Simulation summary

## anatase (titania), V$_{Ti}$ center, μ$_{tot}$(q = -1) = 1 μB, μ$_{tot}$(q = -2) = 0 μB, q = -1 in a metastable atomic configuration
HSE06 hybrid DFT results
remark: one charge is never the lowest (negative U); the carrier changes its orbital on the way; the host also self-traps holes; such barriers missed their lab check, and real ones can be far lower
Marcus activation energy for hole capture by the defect in charge state -2: 0.00 eV

## rock salt magnesia, Co$_{Mg}$ center, μ$_{tot}$(q = +1) = 2 μB, μ$_{tot}$(q = 0) = 3 μB, q = +1 in a metastable atomic configuration
HISS results
remark: a lower electronic state was found; such barriers missed their lab check, and real ones can be far lower
Marcus activation energy for hole capture by the defect in charge state 0: 0.00 eV

## bixbyite indium sesquioxide, Ag$_{In}$ center, In sublattice position coordinated by 6 O atoms, mean separation 2.18 Å, total spin magnetization 1 μB (charge state +1), 0 μB (charge state 0), metastable state of the 0 defect
r2SCAN meta-GGA results
remark: a lower electronic state was found; the host also self-traps holes; such barriers missed their lab check, and real ones can be far lower
Marcus activation energy for hole capture by the defect in charge state 0: 0.00 eV

## monoclinic HfO2 [P21/c], interstitial W, net spin 0 μB at charge +4 and 1 μB at charge +3
r2SCAN meta-GGA results
remark: the spin is unsure; a lower electronic state was found; such barriers missed their lab check, and real ones can be far lower
Marcus electron-capture barrier, q = +4: 1.10 eV

## alpha-gallium(III) nitride, Sc$_{Ga}$–N$_{i}$ center, spin state with total moment 1 μB for defect charge +2 and 2 μB for defect charge +1
HSE06 hybrid DFT results
remark: other motions may carry the capture; the carrier changes its orbital on the way; such barriers missed their lab check, and real ones can be far lower
Marcus electron-capture barrier, q = +2: 0.35 eV

## wurtzite aluminum nitride [P6$_3$mc], Co$_{Al}$ center, spin state with total moment 4 μB for defect charge 0 and 3 μB for defect charge -1
DD-r²SCAN results
remark: such barriers missed their lab check, and real ones can be far lower
Marcus activation energy for hole capture by the defect in charge state -1: 1.15 eV

## diamond cubic Si [Fd-3m], Au on Si's site next to interstitial C, net spin 1 μB at charge 0 and 0 μB at charge -1
HISS results
remark: the spin is unsure; the same atoms are lower as another defect; may be a broken-symmetry spin state; other motions may carry the capture; such barriers missed their lab check, and real ones can be far lower
Marcus activation energy for hole capture by the defect in charge state -1: 0.82 eV

## 4H-silicon carbide [P6$_3$mc], C$_{Si}$–V$_{Si}$ center, h and k Si sites, moment 0 μB for q = 0 and 1 μB for q = -1, metastable structure for q = -1
DD-r²SCAN results
remark: the spin is unsure; may be a broken-symmetry spin state; other motions may carry the capture; such barriers missed their lab check, and real ones can be far lower
Marcus electron-capture barrier, q = 0: 1.38 eV

## sinoite (disilicon dinitride oxide), Ni$_{Si}$ center, spin state with total moment 3 μB for defect charge -1 and 2 μB for defect charge -2
HSE06 hybrid DFT results
remark: such barriers missed their lab check, and real ones can be far lower
Marcus electron-capture barrier, q = -1: 1.59 eV
classical thermal barrier for hole capture from the 1D configuration-coordinate model, starting charge state -2: 2.01 eV
Marcus activation energy for hole capture by the defect in charge state -2: 1.78 eV

## alpha-quartz silicon dioxide, Mg$_{Si}$–Li$_{i}$ center, spin state with total moment 2 μB for defect charge +1 and 1 μB for defect charge 0
HSE06 hybrid DFT results
remark: the spin is unsure; the carrier changes its orbital on the way; such barriers missed their lab check, and real ones can be far lower
Marcus activation energy for hole capture by the defect in charge state 0: 0.00 eV

## monoclinic gallia, As$_{Ga}$ center, Ga site in a shell of 4 O, mean radius 1.84 Å, charge states +2 and +1 with net moments of 0 μB and 1 μB respectively
HISS results
remark: one charge is never the lowest (negative U); the host also self-traps holes; from an extrapolated curve; such barriers missed their lab check, and real ones can be far lower
Marcus activation energy for hole capture by the defect in charge state +1: 0.45 eV

## ordered Hf$_{0.5}$Zr$_{0.5}$O$_2$ [Pc], V$_{Hf}$ center, spin state with total moment 0 μB for defect charge 0 and 1 μB for defect charge -1
HSE06 hybrid DFT results
remark: the same atoms are lower as another defect; a lower electronic state was found; the carrier changes its orbital on the way; one vibration describes it poorly; such barriers missed their lab check, and real ones can be far lower
Marcus electron-capture barrier, q = 0: 0.06 eV